DFT results

(001) C11b NbSi2 surface, 4.1-Å-thick slab | PBE | work function φ: 4.3 eV [experiment: NbSi2 (P6222): work function 4.2 eV]
BiSb3Se2Te4, neutral Sb-on-Se antisite (next to 1 Bi and 5 Sb) in a sheet, 20 atoms per supercell | PBE | thickness t measured between outermost atomic centres: 7.345 Å | mean radial displacement of the defect's first coordination shell (positive outward): 0.034 Å | maximum host-atom displacement Δr_max: 0.121 Å